Simulation summary

Q: What does r2SCAN+rVV10 give for an F atom (bonded to B; one of 3 alike) of intact adsorbed BF3 on Si0.5Ge0.5(100), with OH on each dimer's Si and H on its Ge, on alternate sides of the row (coverage 0.82 per nm²) (remark: one random arrangement of the alloy)?
A: The F-B bond distance is 1.37 Å and the vertical offset Δz from the highest non-H atom of the pre-adsorption surface is -0.2 Å.